Compound; Symmetry; Case; Theory; Remark; Isotropic ¹⁷O HFCC [MHz]; Electron–nuclear dipolar coupling constant T for ¹⁷O (A∥ = A_iso + 2T) [MHz]; Electric quadrupole interaction constant eQV_zz/h of O-17 [MHz]; Asymmetry parameter of the electric-field-gradient (EFG) tensor; net spin within the atom's Voronoi cell [electrons]; Site-projected net spin of s character (PAW sphere) [electrons]
monoclinic HfO2; P21/c, #14; pair made of Ba substituting for Hf and F substituting for O, charge 0, spin 1/2, on the O site with 3 Hf at a mean 2.08 Å, about C1 symmetry, nucleus: O with 3 Hf at 2.00 to 2.88 Å, 1 O at 2.04 Å and 1 Ba at 2.45 Å, 2.04 Å from the atom with the most spin; HSE; this charge is never the stable one; -67.0; -73.0; -6.39; 0.35; 0.431; 0.011
monoclinic Ga2O3; -; Ca substituting for Ga, charge 0, spin 1/2, on the Ga site with 6 O at a mean 2.00 Å, about C1 symmetry, nucleus: O with 3 Ga at 1.84 to 1.97 Å, 2.81 Å from the atom with the most spin; HSE; -; -12.1; -10.2; 4.29; 0.49; 0.056; 0.002